Crystal	Symmetry	Theory	Formation energy [eV per atom]
Au<sub>5</sub>Tl	P6/mmm	DFT (r2SCAN)	0.00
HoFe6Al6	Immm	DFT (r2SCAN)	-0.34
Ta<sub>2</sub>ZnGa<sub>2</sub>Al<sub>3</sub>	P-4m2	DFT (r2SCAN)	-0.25
Ca<sub>2</sub>Ti<sub>3</sub>O<sub>8</sub>	C2/m	DFT (r2SCAN)	-3.42